Calculated properties

formula	symmetry	functional	average volume per atom [A^3/atom]
Li6Pr3Bi3Te4O24	I4132, No. 214	r2SCAN	13